1. VNiP (Pnma), (110) surface, ending in P over Ni: r2SCAN work function φ 4.57 eV